Ru₂Ga₃ in I4/mmm | DFT-r2SCAN (remark: doubtful) | electronic density of states near the Fermi level (within about 0.2 eV): 0.338 states/eV per atom
ordered Ta₀.₂₅Nb₀.₇₅As₀.₂₅P₀.₇₅ in Pmm2 | LAK | electronic density of states near the Fermi level (within about 0.2 eV): 0.109 states/eV per atom
SrGa₃Si in I4mm | MS-PBEl (remark: doubtful) | electronic density of states near the Fermi level (within about 0.2 eV): 0.238 states/eV per atom
CdCuO2 in I-42d | OFR2 | electronic density of states near the Fermi level (within about 0.2 eV): 0.417 states/eV per atom | spin polarisation near the Fermi level: -70.77 % | maximum site-projected spin moment: 0.590 Bohr magnetons
Lu₂Rh₂Sb in Immm | DFT-r2SCAN | electronic density of states near the Fermi level (within about 0.2 eV): 0.369 states/eV per atom | Drude ħω_p (rms average over x, y and z): 3.863 eV | (ρλ)_avg over directions: 19.68 10⁻¹⁶ Ω m²
Nb3MoRu2 in Cmmm, +1.5% biaxial strain in the (001) plane, other dimensions held | LAK | electronic density of states near the Fermi level (within about 0.2 eV): 0.632 states/eV per atom
CsLiZnF₆ in P312, +3% shear strain between [11-20] and [1-100] | DFT-PBEsol | electronic density of states near the Fermi level (within about 0.2 eV): 1.163 states/eV per atom | strain energy E_s: 0.280 meV atom⁻¹ | stress in shear: 0.204 GPa
TiSi2-type titanium digermanide, +2% biaxial strain in the (100) plane, other dimensions held | DFT (LDA) | electronic density of states near the Fermi level (within about 0.2 eV): 0.380 states/eV per atom | strain energy E_s: 12.66 meV atom⁻¹ | average in-plane normal stress (+ tensile, − compressive): 6.324 GPa
Y3TaN4 in Cmmm | DFT-PBEsol | electronic density of states near the Fermi level (within about 0.2 eV): 0.218 states/eV per atom | G_H: 151.7 GPa | Hill Young's modulus E_H: 367.6 GPa | ν_VRH: 0.212 | longitudinal acoustic velocity (polycrystalline average): 7.165 km s⁻¹ | speed of sound (shear waves, polycrystal): 4.332 km s⁻¹
MgHfRuCu in F4̄3m | DFT (LDA) | electronic density of states near the Fermi level (within about 0.2 eV): 0.601 states/eV per atom | mean magnitude of the group velocity on the Fermi surface: 4.861 10⁵ m/s
LaZnCu₄ in F4̄3m, on the lattice of LaAuCu4 | DFT (LDA) | electronic density of states near the Fermi level (within about 0.2 eV): 0.487 states/eV per atom
CaAg₂In in Fm3̄m, on the lattice of YAg2In | TM | electronic density of states near the Fermi level (within about 0.2 eV): 0.428 states/eV per atom
La₂GaSn in Amm2, on the lattice of Sr2GaSn | r2SCAN+D3(BJ) | electronic density of states near the Fermi level (within about 0.2 eV): 0.974 states/eV per atom | mean magnitude of the group velocity on the Fermi surface: 2.449 10⁵ m/s
V6CN2 in P-31m, on the lattice of Ta6CN2 | DFT-PBEsol | electronic density of states near the Fermi level (within about 0.2 eV): 0.772 states/eV per atom
TaVGe in P4/nmm | DFT (LDA) | electronic density of states near the Fermi level (within about 0.2 eV): 0.560 states/eV per atom
AlSc₃Ru₂ in P4/mmm, on the lattice of MgSc3Ru2 | DFT-r2SCAN | electronic density of states near the Fermi level (within about 0.2 eV): 0.507 states/eV per atom | Drude ħω_p (rms average over x, y and z): 5.130 eV | bare in-plane plasma frequency ω_p,ab: 5.234 eV | c-axis unscreened plasma energy: 4.918 eV | (ρλ)_avg over directions: 11.81 10⁻¹⁶ Ω m² | in-plane ρ_0 × λ (⊥ c): 11.17 10⁻¹⁶ Ω m²
YZr₃N₄ in Pm3̄m | WC | electronic density of states near the Fermi level (within about 0.2 eV): 0.282 states/eV per atom
HfVS₂Te₂ in P6̄m2 | rVV10 | electronic density of states near the Fermi level (within about 0.2 eV): 0.473 states/eV per atom | spin polarisation near the Fermi level: 9.30 % | G_H: 16.82 GPa | Hill Young's modulus E_H: 44.17 GPa | stiffness matrix element C11: 109.3 GPa | stiffness matrix element C12: 43.33 GPa
Lu2AsBi in R-3m, -1.2% biaxial strain in the (0001) plane | HISS | electronic density of states near the Fermi level (within about 0.2 eV): 0.105 states/eV per atom | strain energy E_s: 3.018 meV atom⁻¹ | average in-plane normal stress (+ tensile, − compressive): -1.560 GPa
Ce₂O₂Se (cerium oxyselenide) in P3̄m1 | AM05+U | electronic density of states near the Fermi level (within about 0.2 eV): 2.364 states/eV per atom | spin polarisation near the Fermi level: 91.17 % | maximum site-projected spin moment: 0.868 Bohr magnetons
Pb₂Fe₂OS₂F₂ in I4/mmm | DFT (LDA) | electronic density of states near the Fermi level (within about 0.2 eV): 0.581 states/eV per atom | spin polarisation near the Fermi level: -45.55 % | maximum site-projected spin moment: 3.092 Bohr magnetons
PtAgCu₂ in P2/m | DFT (LDA) | electronic density of states near the Fermi level (within about 0.2 eV): 0.333 states/eV per atom | mean magnitude of the group velocity on the Fermi surface: 7.431 10⁵ m/s
EuNiZnAl2 in I4mm | rVV10+U | electronic density of states near the Fermi level (within about 0.2 eV): 0.678 states/eV per atom | spin polarisation near the Fermi level: 4.93 % | maximum site-projected spin moment: 6.689 Bohr magnetons
In₂AlNAs₂ in P3m1 | WC | electronic density of states near the Fermi level (within about 0.2 eV): 0.104 states/eV per atom